Computed values

[r²SCAN] Co3Ir [No. 59] (remark: metallic, and in good metals electrons carry most of the heat): bulk/shear modulus ratio = 2.67, longitudinal elastic wave velocity (v_l) = 5.29 km/s, shear wave velocity = 2.64 km/s, Debye velocity = 2.97 km/s, Debye characteristic temperature = 388 K, κ_min = 1.1 W/(m·K)